Computed values

formula & space group & case & functional & remark & result & observed \\
\hline
FeNi$_5$Ga$_2$ & I4/mmm, tetragonal & (100) surface, 5.5 Å thick & r2SCAN meta-GGA & - & specific surface energy 1.86 J m-2 & - \\
CeNiB$_4$ & I4/mmm, tetragonal & - & r2SCAN meta-GGA & - & unit cell dimension a 7.599 Å; c 8.573 Å & a = 7.626, c = 8.6 Å (298 K) \\
ditantalum nitride & P-31m, trigonal & Mo$_\text{Ta}$, on 1 of 18 sublattice sites & r2SCAN+SOC & - & substitutional energy 1.08 eV & - \\
ZnO & Pm-3n & F substituting for O, 1 in 12 & AM05 & - & computed max. energy gap near E$_F$ 1.199 eV; computed gap between the highest occupied and lowest unoccupied levels 0.000 eV & undoped ZnO (adamantine, P63mc): band gap 3.3 eV (300 K) \\
Al$_2$SnSe & I-42d, tetragonal & - & DFT (PBEsol) & doubtful & hole eff. mass (directional harmonic avg.) 0.479 mₑ & - \\
BaZnBiSb & I4/mmm, tetragonal & (100) surface, 4.5 Å thick & HISS & doubtful: it includes the strain energy of another functional's geometry & specific surface energy 0.43 J m-2 & - \\
PbSiGe$_3$O$_9$ & P-6c2, hexagonal & - & BEEF-vdW & - & computed band gap E$_g$ 3.32 eV & - \\
Y$_2$AgGa$_9$ & P4/mmm, tetragonal & V$_\text{Y}$[0], relative to the pure elements, supercell of 24 atoms & DFT (PBEsol) & - & defect formation energy 2.79 eV & - \\